Simulation summary

We ran PBE on Zn₂STe (space group P3m1, #156) and found that its calculated electronic band gap is 0.34 eV. In the lab, ZnS0.5Te0.5 (alloy) shows a band gap of 2.36 eV. We ran HSE03 on SnGeSeTe (space group R3m, #160) and found that its calculated electronic band gap is 0.24 eV.